r2SCAN+U predicts that Li2NiMn2TiO8 (space group C2/m) has a maximum spin moment within an atomic sphere of 2.64 μ_B.